Computed values

Crystal	Theory	Remark	Result
hexagonal MoTe2(0001)/cubic PbSe(100) stack	r2SCAN+rVV10	-	work of separation 0.40 J/m²; shortest distance across 3.76 Å; interface dipole 0.03 eV
rhombohedral KErS2(10-14)/orthorhombic Te2SO7(110) stack	r2SCAN+rVV10	-	work of separation 0.71 J/m²; shortest distance across 2.21 Å; interface dipole -0.91 eV
SiO2(001) [P41212]/rhombohedral BaSnF6(10-10) stack	r2SCAN+rVV10	-	work of separation 0.81 J/m²; shortest distance across 1.60 Å; interface dipole -0.48 eV
hexagonal Ru2B3(10-12)/monoclinic Bi2O3(010) stack	r2SCAN+rVV10	this method failed a lab check: work of separation	work of separation 1.42 J/m²
tetragonal AlInAs2(100) [zincblende (110)]/tetragonal AlInP2(100) [zincblende (110)] stack	r2SCAN+rVV10	-	work of separation 2.08 J/m²; shortest distance across 2.37 Å; interface dipole -0.05 eV
cubic Nb3Sn(111)/hexagonal CaAgAs(10-10) stack	r2SCAN+rVV10	this method failed a lab check: work of separation	work of separation 2.62 J/m²
hexagonal HfB2(0001)/cubic Ir(111) stack	r2SCAN+rVV10	-	work of separation 6.38 J/m²; shortest distance across 2.57 Å; contact potential -0.81 eV
TaN(10-10) [P-6m2]/rhombohedral B6P(10-11) stack	r2SCAN+rVV10	this method failed a lab check: work of separation	work of separation 1.70 J/m²